DFT results

Compound, Symmetry, System, Functional, Remark, WF [eV]
HfRuGa(10-10) slab, P-62m, 12.1 Å film, TASK, -, 4.09
MnRu2Sn, Fm-3m, "(110) surface, 6.5 Å film", DFT (PBEsol), not the ground state, 4.52